First-principles data

SnGe2C (#160) by HSEsol -> lowest Γ-point phonon frequency excluding acoustic modes (imaginary reported as negative) 78.85 cm⁻¹
CdAlSbSe (#160) by PET-OMat-S (machine-learned potential) -> c44 18.62 GPa, ν_H 0.300, longitudinal acoustic velocity (polycrystalline average) 3.942 km/s, shear sound speed (polycrystalline) 2.108 km/s, Debye characteristic temperature from elastic data 225.8 K